Calculated properties

HSE predicts that Zr₃Ir₂RhIn₃ (P6̄2m, hexagonal) has an electronic DOS in a window of about ±0.2 eV centered on the Fermi energy of 0.187 states/eV per atom.

vdW-DF-cx gives IrGe (Pnma, orthorhombic) an electronic DOS in a window of about ±0.2 eV centered on the Fermi energy of 0.548 states/eV per atom.

HSE03 predicts that Ti₅Mo₄ (P3̄m1, trigonal) (+1.2% equibiaxial strain in (101̄0)) has an electronic DOS in a window of about ±0.2 eV centered on the Fermi energy of 0.898 states/eV per atom, a total energy per atom referenced to zero strain of 3.588 meV/atom and a mean biaxial stress (tension positive) of 2.725 GPa.

GGA-PBEsol predicts that NbFe₂Si (Fm3̄m, cubic) has an electronic DOS in a window of about ±0.2 eV centered on the Fermi energy of 0.745 states/eV per atom, an average band velocity magnitude at EF of 1.700 10⁵ m/s, a spin polarization near EF of 93.26 %, an arithmetic mean of the Voigt and Reuss shear moduli of 39.45 GPa, a polycrystalline Young's modulus (Hill) of 112.6 GPa and an elastic tensor component C11 of 268.8 GPa.

GGA-PBEsol gives Ag5Tl3 (C2/m) (remark: doubtful: the cells may differ in a second way, such as a distortion that only some of them made, so their differences needn't come from the stated change) an electronic DOS in a window of about ±0.2 eV centered on the Fermi energy of 0.269 states/eV per atom.

r²SCAN gives Mg3Ag2P2S (P4/mmm) (at 12 GPa) an electronic DOS in a window of about ±0.2 eV centered on the Fermi energy of 0.381 states/eV per atom.

MS-B86bl predicts that Hf₃Co₂Li₃ (P6̄2m, hexagonal) has an electronic DOS in a window of about ±0.2 eV centered on the Fermi energy of 0.751 states/eV per atom.

rev-vdW-DF2 gives VSnS₂Se₂ (Pm, monoclinic) (+4.5% equibiaxial strain in (100)) an electronic DOS in a window of about ±0.2 eV centered on the Fermi energy of 0.580 states/eV per atom, a spin polarization near EF of 22.36 %, a highest spin magnetic moment among all atomic sites of 0.693 μ_B, a total energy per atom referenced to zero strain of 29.13 meV/atom and a mean biaxial stress (tension positive) of 4.436 GPa.

optB88-vdW predicts that PuRhIn (P6̄2m, hexagonal) (remark: not the ground state) has an electronic DOS in a window of about ±0.2 eV centered on the Fermi energy of 2.547 states/eV per atom, a spin polarization near EF of 74.89 % and a highest spin magnetic moment among all atomic sites of 5.096 μ_B.

SOGGA predicts that ZrPt₂ (Immm, orthorhombic) has an electronic DOS in a window of about ±0.2 eV centered on the Fermi energy of 0.623 states/eV per atom and an average band velocity magnitude at EF of 3.734 10⁵ m/s.

GGA-PBEsol gives V₅IrSi₂ (P4̄m2, tetragonal) an electronic DOS in a window of about ±0.2 eV centered on the Fermi energy of 0.658 states/eV per atom, an arithmetic mean of the Voigt and Reuss shear moduli of 136.9 GPa, a polycrystalline Young's modulus (Hill) of 344.0 GPa, an elastic tensor component C11 of 408.7 GPa, an elastic tensor component C12 of 157.7 GPa and an elastic tensor component C13 of 122.3 GPa.

PBEsol+SOC predicts that Hf₂W₇ (P3̄m1, trigonal) has an electronic DOS in a window of about ±0.2 eV centered on the Fermi energy of 0.636 states/eV per atom.

WC gives La₄SeS₄ (C2/m, monoclinic) an electronic DOS in a window of about ±0.2 eV centered on the Fermi energy of 0.500 states/eV per atom.

GGA-PBEsol gives Sr₂FeTaO₆ (P4/mmm, tetragonal) (+2% equibiaxial strain in (001)) an electronic DOS in a window of about ±0.2 eV centered on the Fermi energy of 0.292 states/eV per atom, a spin polarization near EF of -41.70 %, a highest spin magnetic moment among all atomic sites of 3.030 μ_B, a total energy per atom referenced to zero strain of 10.28 meV/atom and a mean biaxial stress (tension positive) of 6.718 GPa.

GGA-PBEsol predicts that VCu5 (Cmmm) has an electronic DOS in a window of about ±0.2 eV centered on the Fermi energy of 0.719 states/eV per atom, a spin polarization near EF of 24.68 % and a highest spin magnetic moment among all atomic sites of 1.596 μ_B.

HSE predicts that Ti₅Ir (Cmmm, orthorhombic) has an electronic DOS in a window of about ±0.2 eV centered on the Fermi energy of 0.976 states/eV per atom.

WC gives BaNa6As (R-3m) an electronic DOS in a window of about ±0.2 eV centered on the Fermi energy of 0.452 states/eV per atom.

optB86b-vdW gives Mo₂GaC MAX phase (P6₃/mmc, hexagonal) ([112̄0] axis strained uniaxially by +0.75%) an electronic DOS in a window of about ±0.2 eV centered on the Fermi energy of 0.582 states/eV per atom.

r²SCAN predicts that Mg4Pd3Cd (R-3m) (on the lattice of Mg4Pd3Zn) has an electronic DOS in a window of about ±0.2 eV centered on the Fermi energy of 0.337 states/eV per atom, an arithmetic mean of the Voigt and Reuss shear moduli of 36.48 GPa, a polycrystalline Young's modulus (Hill) of 98.30 GPa, an elastic tensor component C11 of 178.9 GPa, an elastic tensor component C12 of 81.95 GPa and an elastic tensor component C13 of 63.30 GPa.

LDA gives InCoS₂ (P6₃/mmc, hexagonal) an electronic DOS in a window of about ±0.2 eV centered on the Fermi energy of 0.572 states/eV per atom.

LDA predicts that MoAu₂ (Immm, orthorhombic) has an electronic DOS in a window of about ±0.2 eV centered on the Fermi energy of 1.261 states/eV per atom and an average band velocity magnitude at EF of 2.687 10⁵ m/s.

vdW-DF3-opt2 gives LaRuSi₂ (Cmcm, orthorhombic) an electronic DOS in a window of about ±0.2 eV centered on the Fermi energy of 0.726 states/eV per atom.

GGA-PBEsol gives TaCoNi2 (Amm2) (+1.5% biaxial strain in the (001) plane) an electronic DOS in a window of about ±0.2 eV centered on the Fermi energy of 0.428 states/eV per atom, a total energy per atom referenced to zero strain of 7.229 meV/atom and a mean biaxial stress (tension positive) of 6.482 GPa.

r²SCAN predicts that CeIrAl4Ga2 (P4/mmm) (on the lattice of CeIrAl4Si2) (remark: doubtful: a missing or small moment may come from starting with too little spin, or none) has an electronic DOS in a window of about ±0.2 eV centered on the Fermi energy of 0.647 states/eV per atom.